Calculated properties

| Crystal | Symmetry | Case | Theory | Remark | Result |
|---|---|---|---|---|---|
| HfO2 | Pca21 | La on Hf's site next to interstitial H, charge -1, spin 1/2, about C1 symmetry, nucleus: Hf with 7 O at 2.00 to 2.29 Å and 1 H at 2.21 Å, 2.21 Å from the atom with the most spin | DD-PBE0 on HSE06 geometries | this charge is never the stable one; the electron may be partly the host's own; the isotropic part lacks core polarization | isotropic component of the ¹⁷⁷Hf hyperfine tensor 7.67 MHz; ¹⁷⁷Hf dipolar HFC A_dip (A∥ = A_iso + 2A_dip) 6.48 MHz |
| SiO2 (amorphous, surface OH: 4.1 nm⁻²) | - | band of the symmetric C-H stretch of CH3 bonded to O (the higher in wavenumber of 2 such; one mode per cell) at the reacting site after the step O-H* + O-Hf(OMe)3* → (O)2Hf(OMe)2* + MeOH (earlier: Hf(OMe)4 monomer binds at O-H and loses OMe as MeOH), 1.5 nm² per periodic cell | r2SCAN+rVV10 | one small patch, and a learned potential made the glass; the product may have lower forms | ⟨d⟩ of the stretching bonds 1.094 Å; bond-parallel Cartesian force constant k∥ between the two bonded atoms 29.4 eV/Å² |